DFT results

- TaCoP2 (space group Pnma): DFT (r2SCAN) interband imaginary permittivity ε″ at 0.5 eV 54, interband imaginary permittivity ε″ at 0.75 eV 34, interband imaginary permittivity ε″ at 1 eV 27, interband imaginary permittivity ε″ at 1.25 eV 19, interband imaginary permittivity ε″ at 1.5 eV 16, interband imaginary permittivity ε″ at 2 eV 16
- ThSiH (space group Cmcm): DFT (r2SCAN) interband imaginary permittivity ε″ at 3 eV 13, interband imaginary permittivity ε″ at 5 eV 6.9